{"compound": "KBrO4", "space_group": "Pnma", "method": "DFT (r2SCAN)", "VB1–VB2 splitting [eV]": 0.00}
{"compound": "C10H8B2N4F4", "space_group": "#12", "method": "r2SCAN+rVV10", "VB1–VB2 splitting [eV]": 0.48}
{"compound": "NH4B5O6(OH)4·2H2O", "space_group": "Aea2", "method": "r2SCAN+rVV10", "VB1–VB2 splitting [eV]": 0.00}
{"compound": "AuH2K3", "space_group": "#11", "method": "r2SCAN+rVV10", "VB1–VB2 splitting [eV]": 0.00}
{"compound": "O4PdSe", "space_group": "#15", "method": "DFT (r2SCAN)", "VB1–VB2 splitting [eV]": 0.04}
{"compound": "CaNNbO2", "space_group": "#26", "method": "DFT (r2SCAN)", "VB1–VB2 splitting [eV]": 0.05}
{"compound": "H9Na2Re", "space_group": "#62", "method": "DFT (r2SCAN)", "VB1–VB2 splitting [eV]": 0.00}
{"compound": "AlMg2NaS4", "space_group": "#121", "method": "DFT (r2SCAN)", "VB1–VB2 splitting [eV]": 0.12}
{"compound": "PdC4N2H6Br2", "space_group": "P21/c", "method": "r2SCAN+rVV10", "VB1–VB2 splitting [eV]": 0.00}
{"compound": "As3K3Na2Sn", "space_group": "#64", "method": "r2SCAN+rVV10", "VB1–VB2 splitting [eV]": 0.00}
{"compound": "C2CsN5", "space_group": "#15", "method": "DFT (r2SCAN)", "VB1–VB2 splitting [eV]": 0.10}
{"compound": "C11H16Cl2N2OPd", "space_group": "#5", "method": "r2SCAN+rVV10", "VB1–VB2 splitting [eV]": 0.24}
{"compound": "BeCdTe2", "space_group": "#31", "method": "r2SCAN+rVV10", "VB1–VB2 splitting [eV]": 0.22}
{"compound": "Cs2Hf2O5", "space_group": "#12", "method": "DFT (r2SCAN)", "VB1–VB2 splitting [eV]": 0.09}
{"compound": "Cs2F6KTl", "space_group": "#225", "method": "DFT (r2SCAN)", "VB1–VB2 splitting [eV]": 0.00}
{"compound": "AlAs2Cs2Li", "space_group": "#72", "method": "r2SCAN+rVV10", "VB1–VB2 splitting [eV]": 0.25}
{"compound": "CsMgScF6", "space_group": "Imma", "method": "DFT (r2SCAN)", "VB1–VB2 splitting [eV]": 0.00}
{"compound": "Br3Ca2Cl4Rb3", "space_group": "#71", "method": "r2SCAN+rVV10", "VB1–VB2 splitting [eV]": 0.10}
{"compound": "LiO3P", "space_group": "#14", "method": "DFT (r2SCAN)", "VB1–VB2 splitting [eV]": 0.00}
{"compound": "Ba2F8KTl", "space_group": "#10", "method": "DFT (r2SCAN)", "VB1–VB2 splitting [eV]": 0.28}
{"compound": "BC4Ca5Cl3", "space_group": "#63", "method": "DFT (r2SCAN)", "VB1–VB2 splitting [eV]": 0.00}
{"compound": "H4NO3V", "space_group": "#57", "method": "r2SCAN+rVV10", "VB1–VB2 splitting [eV]": 0.00}
{"compound": "RbK4Br5", "space_group": "Immm", "method": "r2SCAN+rVV10", "VB1–VB2 splitting [eV]": 0.00}
{"compound": "FKO2Te", "space_group": "#14", "method": "DFT (r2SCAN)", "VB1–VB2 splitting [eV]": 0.00}